Within HSE06 hybrid DFT, silicon on the sulfur site (site 2 of 3) in Ag3PS4 [#31] (1-in-16 replacement) is found to have a theoretical occupied-unoccupied gap of 0.632 eV.

Within PET-OMat-S (machine-learned potential), MgTiNi2Sb2 [#122] is found to have a formation energy from the elements of -0.53 eV/atom.

Within r²SCAN+D3(BJ)-ATM, the (001) surface of orthorhombic LaYO3 [Pnma] (8.8 Å film) is found to have a theoretical minimum direct band gap of 3.930 eV.

Within DFT (PBEsol), Cs2ThIBr5 [I4mm] is found to have an electron band mass of 1.41 m_0.

The (0001) surface of Fe3In [P63/mmc] (8.4 Å film) was studied in PBEsol+DMFT, where its largest lasting magnetic moment of any d shell in the paramagnetic regime equals 2.442 μB and its maximum instantaneous local moment of a d shell equals 2.692 μB.

Vanadium on the germanium site in α-PbO2-type GeO2 (1-in-8 replacement) was studied in DFT (PBEsol), where its ΔE_sub equals -1.74 eV.

The (101) surface of TbCuSb2 [P4/nmm] (7.8 Å film) was studied in MACE-MPA-0 (machine-learned potential), where its specific surface energy equals 0.61 J/m^2.

In substituting for Ga (site 2 of 4) in Ga4AlP3Sb2 [Cm] (1 in 12) was studied in PET-MAD-S 1.6 (machine-learned potential), where its ΔE_sub equals 0.34 eV.

Hydrogen on the oxygen site (next to 5 Li and 1 U) in Li4UO5 [#87] (1-in-20 replacement) was studied in HSE06 hybrid DFT, where its theoretical occupied-unoccupied gap equals 1.706 eV, its net magnetic moment of the simulation cell (spin only) equals 1 μB and its largest single-site spin moment (m_max) equals 0.808 μB.

The (001) surface of CrCo2 [Cmcm] (7.8 Å film) was studied in DFT (PBEsol) (remark: doubtful), where its magnetization M equals 0.19 Bohr magnetons per atom.

Within r2SCAN meta-GGA, a neutral scandium-site vacancy (site 1 of 2) in YSc3In2N6 [#10] (24-site supercell) is found to have a net magnetic moment of the simulation cell (spin only) of 3.002 μB and a largest single-site spin moment (m_max) of 0.342 μB.

GaMoO4F [P4/nmm] was studied in DFT (PBEsol), where its elastic stiffness coefficient c13 equals 56.50 GPa, its elastic stiffness coefficient c33 equals 134.3 GPa, its elastic stiffness coefficient c44 equals 35.69 GPa, its Hill-averaged Poisson ratio equals 0.300, its longitudinal acoustic velocity (polycrystalline average) equals 6.061 km/s and its polycrystalline shear wave velocity equals 3.239 km/s.

Within r²SCAN+rVV10, the (100) surface of Si2C [I-4m2] (9.7 Å film) is found to have a DOS near E_F (about ±0.2 eV) of 0.139 states/eV per atom.

Within HSE06 hybrid DFT, CoIn2Cu2 [#69] is found to have a theoretical band gap of 0.00 eV.

Pd3ZnIn2 [#123] was studied in DFT (PBEsol) (remark: without LO-TO splitting), where its maximum zone-center phonon frequency (no LO-TO splitting) equals 173 1/cm.

Within r2SCAN meta-GGA, a neutral Cl vacancy in Na3InCl6 [R-3] (30-atom cell) is found to have an avg. 1NN radial relaxation around the defect (+ outward, − inward) of 0.096 Å and a maximum host-atom displacement of 0.246 Å.

Within PET-OMAD-S (machine-learned potential), Mg4Ga2N [#141] is found to have an elastic stiffness coefficient c44 of 55.58 GPa, a Hill-averaged Poisson ratio of 0.205, a longitudinal acoustic velocity (polycrystalline average) of 5.861 km/s, a polycrystalline shear wave velocity of 3.570 km/s and a Debye temperature Θ_D from the average sound velocity of 464.2 K.

The neutral iridium self-interstitial in Ir2HgO6 [#162] (27-site supercell, all Δμ = 0 relative to the elemental phases) was studied in r2SCAN meta-GGA, where its formation energy equals 0.36 eV.

VFe2Pd6 [#69] was studied in DFT (PBEsol) (remark: doubtful), where its DOS near E_F (about ±0.4 eV) equals 0.783 states/eV per atom, its electron spin polarization in an energy window around E_F equals -44.82 % and its largest single-site spin moment (m_max) equals 2.904 μB.

A neutral silicon-on-germanium antisite in CaAg2GeSi [#107] (25-site supercell) was studied in r2SCAN meta-GGA, where its avg. 1NN radial relaxation around the defect (+ outward, − inward) equals -0.055 Å and its maximum host-atom displacement equals 0.066 Å.

The (010) face of Ag2CdSiS3Se [#8] (3.9 Å thick) was studied in HISS+SOC, where its EA equals 3.15 eV.

Within HSE06 hybrid DFT, the (100) face of TaPd2Cu [#139] (5.8 Å thick) is found to have a theoretical band gap of 0.00 eV.

Within r2SCAN meta-GGA, the (100) face of SrMg4 [#87] (10.8 Å thick) (remark: doubtful: the cells may differ in a second way, such as a distortion that only some of them made, so their differences needn't come from the stated change) is found to have a specific surface energy of 0.53 J/m^2.

Within optB88-vdW, bromine on the phosphorus site (site 1 of 2) in YPSe [#8] (1-in-10 replacement) is found to have a theoretical occupied-unoccupied gap of 0.000 eV.

Sr2ZrSnO6 [#14] was studied in DFT (PBEsol), where its Debye temperature Θ_D from the average sound velocity equals 525.1 K.

Within r2SCAN meta-GGA, silver on the palladium site (14-fold site) in Sc4IrPd3 [#123] (1-in-12 replacement) is found to have a DOS near E_F (about ±0.4 eV) of 0.623 states/eV per atom.

Zirconium on the hafnium site (site 2 of 4) in Hf4S3Se4Te [#156] (dopant: Zr, 6.25%) was studied in DFT-LDA (remark: doubtful: the k-mesh, or the interpolation on it, may be too coarse), where its DOS near E_F (about ±0.4 eV) equals 0.157 states/eV per atom.

Within vdW-DF3-opt2, the (10-10) face of Nb6CN2 [#162] (18.4 Å thick) is found to have a work function of 3.92 eV.

Within rev-vdW-DF2, the (110) face of LaPt3Al2 [#63] (19.0 Å thick) (remark: doubtful: it includes the strain energy of another functional's geometry) is found to have a specific surface energy of 1.72 J/m^2.

Within DFT (PBEsol), Pt2B [Fddd] (remark: without LO-TO splitting) is found to have a maximum zone-center phonon frequency (no LO-TO splitting) of 551 1/cm.

Within HSE06 hybrid DFT, a neutral gold-site vacancy (site 2 of 7) in SrPtAu11 [#2] (26-site supercell) is found to have a DOS near E_F (about ±0.4 eV) of 0.272 states/eV per atom.

The (101) face of Hf3Si2 [#127] (8.0 Å thick) was studied in rev-vdW-DF2 (remark: doubtful: it includes the strain energy of another functional's geometry), where its specific surface energy equals 2.64 J/m^2.